r2SCAN predicts that Ni2Cu3Zn2 (P-1) has an absorption of a small sphere in water (400 to 700 nm) of 20 μm²/μm³ and an absorption of a small sphere in water (700 to 1350 nm) of 4.9 μm²/μm³. r2SCAN+rVV10 gives TaSe3 (Pmmn) an absorption of a small sphere in water (400 to 700 nm) of 10 μm²/μm³ and an absorption of a small sphere in water (700 to 1350 nm) of 8.4 μm²/μm³.